First-principles data

DFT (r2SCAN) gives Al2Ga2NiY (Cmcm) a wavelength (dip in reflectance) of 540 nm and a reflectance (dip in reflectance) of 56 %.

DFT (r2SCAN) predicts that BiPtSe (P213) has a wavelength (dip in reflectance) of 480 nm and a reflectance (dip in reflectance) of 46 %.

DFT (r2SCAN) predicts that Zn2Pd2Ca3As4 (P-3m1) has a wavelength (dip in reflectance) of 520 nm and a reflectance (dip in reflectance) of 33 %.

DFT (r2SCAN) gives Zn5Ni5La2 (Pmmm) a wavelength (dip in reflectance) of 480 nm and a reflectance (dip in reflectance) of 49 %.

DFT (r2SCAN) predicts that Ti4Ru3Zn (Pmmm) has a wavelength (dip in reflectance) of 550 nm and a reflectance (dip in reflectance) of 55 %.

DFT (r2SCAN) predicts that Zn2Pd2ZrSc (P-3m1) has a wavelength (dip in reflectance) of 420 nm and a reflectance (dip in reflectance) of 45 %.

DFT (r2SCAN) predicts that AlPtSr (P4/nmm) has a wavelength (dip in reflectance) of 390 nm and a reflectance (dip in reflectance) of 30 %.

DFT (r2SCAN) predicts that Au2In3 (P63/mmc) has a wavelength (dip in reflectance) of 700 nm and a reflectance (dip in reflectance) of 71 %.

DFT (r2SCAN) predicts that Mn5CuS8 (F-43m) has a wavelength (dip in reflectance) of 550 nm and a reflectance (dip in reflectance) of 29 %.

DFT (r2SCAN) predicts that Sc3HfPd4 (R-3m) has a wavelength (dip in reflectance) of 440 nm and a reflectance (dip in reflectance) of 21 %.

DFT (r2SCAN) gives AlAu2Y2 (P4/mbm) a wavelength (dip in reflectance) of 420 nm and a reflectance (dip in reflectance) of 44 %.

DFT (r2SCAN) predicts that Ga2CaBa (Pnma) has a wavelength (dip in reflectance) of 390 nm and a reflectance (dip in reflectance) of 36 %.